First-principles data

[LAK on r2SCAN geometries] Zn2SnO4 (P4122) doped with 3.1×10^21 cm^-3 Mo on Sn sites (25% substitution), periodic dopants in charge state q = 0, undoped lattice parameters from r2SCAN, w/o SOC (remark: not checked against measurements): calculated average majority-spin in-gap impurity band energy relative to the VBM = 1.66 eV, calculated E_min − E_VBM for the majority-spin impurity band in the gap = 1.51 eV, calculated top of the spin-up (majority) in-gap impurity band, referenced to the valence band top = 1.80 eV, filling fraction of the dopant-induced majority-spin band in the gap = 100 %, Mo-projected weight of the in-gap impurity band (majority spin) = 72 %, weight on the first coordination shell of Mo of the majority-spin impurity band (IB) within the bandgap = 17 %
[TASK on r2SCAN+rVV10 geometries] 2H-MoTe2 (P63/mmc) with Ti on 4.17% of the Mo sites (5.4×10²⁰ cm⁻³), bulk layered crystal, periodic array of neutral dopants, at the undoped r2SCAN+rVV10 lattice, site symmetry mm2, no spin-orbit coupling (remark: not checked against measurements; another form is close in energy, and other methods may prefer it): calculated average majority-spin in-gap impurity band energy relative to the VBM = 0.77 eV, calculated E_min − E_VBM for the majority-spin impurity band in the gap = 0.59 eV, calculated top of the spin-up (majority) in-gap impurity band, referenced to the valence band top = 0.86 eV, filling fraction of the dopant-induced majority-spin band in the gap = 0.0 %, Ti-projected weight of the in-gap impurity band (majority spin) = 1 %, weight on the first coordination shell of Ti of the majority-spin impurity band (IB) within the bandgap = 6 %
[DFT (r2SCAN)] MgZnO2 (Pmc21) with Mo on 6.25% of the Zn sites (1.3×10²¹ cm⁻³), ordered alloy, periodic array of neutral dopants, at the undoped r2SCAN lattice, site symmetry 1, no spin-orbit coupling (remark: not checked against measurements; another form is close in energy, and other methods may prefer it; dopant states pin the Fermi level, so the carrier count is an estimate): calculated average majority-spin in-gap impurity band energy relative to the VBM = 1.96 eV, calculated E_min − E_VBM for the majority-spin impurity band in the gap = 1.87 eV, calculated top of the spin-up (majority) in-gap impurity band, referenced to the valence band top = 2.05 eV, filling fraction of the dopant-induced majority-spin band in the gap = 100 %, Mo-projected weight of the in-gap impurity band (majority spin) = 79 %, weight on the first coordination shell of Mo of the majority-spin impurity band (IB) within the bandgap = 15 %
[TASK on r2SCAN geometries] W-doped InGaZnO4 (R3m, 4% of Zn sites, 4.9×10²⁰ cm⁻³), Ga/Zn layer-ordered crystal, charge-neutral dopants repeated periodically, cell at the pristine-host r2SCAN lattice, dopant site 3m, spin-orbit omitted (remark: not checked against measurements): calculated average majority-spin in-gap impurity band energy relative to the VBM = 2.12 eV, calculated E_min − E_VBM for the majority-spin impurity band in the gap = 2.11 eV, calculated top of the spin-up (majority) in-gap impurity band, referenced to the valence band top = 2.12 eV, filling fraction of the dopant-induced majority-spin band in the gap = 100 %, W-projected weight of the in-gap impurity band (majority spin) = 71 %, weight on the first coordination shell of W of the majority-spin impurity band (IB) within the bandgap = 18 %
[HSE06 on r2SCAN geometries] diamond (Fd-3m) with Ga_C defects at a concentration of 2.8×10²¹ cm⁻³ (site fraction 1.56%), periodic dopants in charge state q = 0, undoped lattice parameters from r2SCAN, w/o SOC (remark: not checked against measurements; its carriers are neither clearly free nor bound; the valence band edge is ill-defined): calculated average majority-spin in-gap impurity band energy relative to the VBM = 0.20 eV, calculated E_min − E_VBM for the majority-spin impurity band in the gap = -0.18 eV, calculated top of the spin-up (majority) in-gap impurity band, referenced to the valence band top = 0.60 eV, filling fraction of the dopant-induced majority-spin band in the gap = 96 %, Ga-projected weight of the in-gap impurity band (majority spin) = 18 %, weight on the first coordination shell of Ga of the majority-spin impurity band (IB) within the bandgap = 27 %
[DFT (r2SCAN)] Mn-substituted SiGe (F-43m, 3.12% Mn occupancy on the Ge site, 7.3×10²⁰ cm⁻³), ordered alloy, neutral dopants in a periodic supercell, undoped r2SCAN lattice parameters, without SOC (remark: not checked against measurements; its carriers are neither clearly free nor bound; the valence band edge is ill-defined): calculated average majority-spin in-gap impurity band energy relative to the VBM = 0.32 eV, calculated E_min − E_VBM for the majority-spin impurity band in the gap = 0.08 eV, calculated top of the spin-up (majority) in-gap impurity band, referenced to the valence band top = 0.60 eV, filling fraction of the dopant-induced majority-spin band in the gap = 5 %, Mn-projected weight of the in-gap impurity band (majority spin) = 24 %, weight on the first coordination shell of Mn of the majority-spin impurity band (IB) within the bandgap = 22 %
[TASK on r2SCAN+rVV10 geometries] 2H-WS2 (P63/mmc) substitutionally doped with fluorine to 3.7×10²⁰ cm⁻³ (1% of the sulfur sites), bulk layered crystal, periodic neutral dopants, undoped r2SCAN+rVV10 lattice, site symmetry m, no SOC (remark: not checked against measurements; another form is close in energy, and other methods may prefer it): calculated average majority-spin in-gap impurity band energy relative to the VBM = 0.32 eV, calculated E_min − E_VBM for the majority-spin impurity band in the gap = 0.31 eV, calculated top of the spin-up (majority) in-gap impurity band, referenced to the valence band top = 0.32 eV, filling fraction of the dopant-induced majority-spin band in the gap = 100 %, F-projected weight of the in-gap impurity band (majority spin) = 6 %, weight on the first coordination shell of F of the majority-spin impurity band (IB) within the bandgap = 62 %
[HSE06 on r2SCAN geometries] MgZnO2 (Pmc21) with Nb replacing 6.25% of the Mg atoms, i.e. 1.3×10²¹ Nb atoms per cm³, ordered alloy, neutral dopants in a periodic supercell, undoped r2SCAN lattice parameters, without SOC (remark: not checked against measurements): calculated average majority-spin in-gap impurity band energy relative to the VBM = 3.34 eV, calculated E_min − E_VBM for the majority-spin impurity band in the gap = 3.32 eV, calculated top of the spin-up (majority) in-gap impurity band, referenced to the valence band top = 3.35 eV, filling fraction of the dopant-induced majority-spin band in the gap = 100 %, Nb-projected weight of the in-gap impurity band (majority spin) = 80 %, weight on the first coordination shell of Nb of the majority-spin impurity band (IB) within the bandgap = 14 %